{"formula": "SrPrMn2As2N", "sg": "I4mm", "xc": "HSE06", "remark": "4f levels left out", "calculated band gap [eV]": 0.00}
{"formula": "Co1 Fe1 V2(211) surface", "sg": "Fm-3m", "xc": "r2SCAN+rVV10", "specific surface energy [J m⁻²]": 3.14}
{"formula": "O4 Ru1 Ti1", "sg": "I4_1md", "xc": "r2SCAN+U", "mass per unit volume [g/cm³]": 5.58, "energy relative to the most stable decomposition products [meV per atom]": 41, "density of states at the Fermi energy [per eV per atom]": 0.07}
{"formula": "Laves phase Mg2Cu3Si", "xc": "r2SCAN", "volume per atom [Å^3/atom]": 14.0}